Calculated properties

w-aluminum nitride, pair made of a N vacancy defect and B substituting for Al, charge state +1 by r2SCAN (remark: such values missed their lab check) => initial-state N 1s binding-energy shift from the perfect crystal (one atom 2.0 Å from the defect's centre, the lower in value of 2 sorts there) 1.30 eV, initial-state N 1s binding-energy shift from the perfect crystal (mean over 2 atoms 2.0 Å from the defect's centre, the higher in value of 2 sorts there) 1.38 eV, initial-state N 1s binding-energy shift from the perfect crystal (one atom 2.9 Å from the defect's centre) 0.48 eV, initial-state N 1s binding-energy shift from the perfect crystal (mean over 3 atoms 3.3 Å from the defect's centre) 0.55 eV